Simulation summary

Q: What does DFT-PBEsol give for the (11-20) surface plane of rhombohedral ordered Sn0.5Ge0.5Se0.5Te0.5 in R3m, #160 (8.4 Å thick layer)?
A: The VBM depth below vacuum is 4.67 eV.

Task: estimate the DFT-r2SCAN result for a neutral O vacancy (next to 2 Al and 1 Ga) in InGaAl2O6 in Cm (30-atom cell, from the pure elements) (remark: doubtful: it includes the strain energy of another functional's geometry).
Answer: defect formation energy 5.31 eV

Q: What does HSE06@PBE give for the (110) surface plane of monoclinic In2Si2O7 in C2/m, #12 (15.4 Å thick layer)?
A: The calculated VBM–CBM gap is 4.42 eV.

Q: What does DFT (LDA) give for Y4SO5 in P21212?
A: The electron effective mass m* is 0.74 m_0.